Calculated properties

Crystal, Space group, Case, Method, Result
Cd4Mg3Se7, "R3m, #160", -, HSE, computed lowest direct band-gap energy E_dir 1.884 eV; harmonic mean of the directional hole effective masses 0.425 m_0
BiAs7S12, "Pm, #6", (010) in-plane biaxial strain of +0.8%, PET-OMAD-S+D3(BJ) (machine-learned potential), volume 20 A^3/atom